Computed values

CaRuRhB2 (#119) | r2SCAN meta-GGA | interband ε2 (0.5 eV) 0.21 | interband ε2 (0.75 eV) 0.17 | interband ε2 (1 eV) 3.5 | interband ε2 (1.25 eV) 6.6 | interband ε2 (1.5 eV) 5.6 | interband ε2 (2 eV) 12
MnGa2AsO8 (#65) | r2SCAN+U | interband ε2 (3 eV) 2.8 | interband ε2 (5 eV) 4.2
Ti4AuC2 (#63) | r2SCAN meta-GGA | interband ε2 (3 eV) 14 | interband ε2 (5 eV) 9.4
Ca2PdCu3Ge4 (#115) | r2SCAN meta-GGA | interband ε2 (0.5 eV) 64 | interband ε2 (0.75 eV) 41 | interband ε2 (1 eV) 26 | interband ε2 (1.25 eV) 28 | interband ε2 (1.5 eV) 19 | interband ε2 (2 eV) 8.9
V3B3C (#63) | r2SCAN meta-GGA | interband ε2 (0.5 eV) 67 | interband ε2 (0.75 eV) 50 | interband ε2 (1 eV) 34 | interband ε2 (1.25 eV) 32 | interband ε2 (1.5 eV) 33 | interband ε2 (2 eV) 24
Y5NiCu4 (#123) | r2SCAN meta-GGA | interband ε2 (3 eV) 6.8 | interband ε2 (5 eV) 9.2
TiVAl (#194) | r2SCAN meta-GGA | interband ε2 (0.5 eV) 38 | interband ε2 (0.75 eV) 25 | interband ε2 (1 eV) 21 | interband ε2 (1.25 eV) 26 | interband ε2 (1.5 eV) 29 | interband ε2 (2 eV) 32
Ba2Rh3PdBi4 (#115) | r2SCAN+rVV10 | interband ε2 (0.5 eV) 56 | interband ε2 (0.75 eV) 46 | interband ε2 (1 eV) 30 | interband ε2 (1.25 eV) 22 | interband ε2 (1.5 eV) 14 | interband ε2 (2 eV) 9.1
CaPd2Ge (#63) | r2SCAN meta-GGA | interband ε2 (0.5 eV) 49 | interband ε2 (0.75 eV) 27 | interband ε2 (1 eV) 21 | interband ε2 (1.25 eV) 23 | interband ε2 (1.5 eV) 20 | interband ε2 (2 eV) 15
Y3Ir8In (R3m) | r2SCAN meta-GGA | interband ε2 (3 eV) 14 | interband ε2 (5 eV) 8.4
CaYNi4 (#216) | r2SCAN meta-GGA | interband ε2 (0.5 eV) 48 | interband ε2 (0.75 eV) 61 | interband ε2 (1 eV) 58 | interband ε2 (1.25 eV) 31 | interband ε2 (1.5 eV) 30 | interband ε2 (2 eV) 16
L10 FeNi (P4/mmm) | r2SCAN meta-GGA | interband ε2 (0.5 eV) 3.1 | interband ε2 (0.75 eV) 2.2 | interband ε2 (1 eV) 6.5 | interband ε2 (1.25 eV) 16 | interband ε2 (1.5 eV) 25 | interband ε2 (2 eV) 30
HfTiNb2 (#216) | r2SCAN meta-GGA | interband ε2 (3 eV) 17 | interband ε2 (5 eV) 11
Ru4ZnSi3 (#123) | r2SCAN meta-GGA | interband ε2 (3 eV) 19 | interband ε2 (5 eV) 8.2
NbV6Mo5 (#65) | r2SCAN meta-GGA | interband ε2 (3 eV) 23 | interband ε2 (5 eV) 15
MnH2Te2 (#12) | r2SCAN+rVV10 | interband ε2 (3 eV) 9.3 | interband ε2 (5 eV) 5.4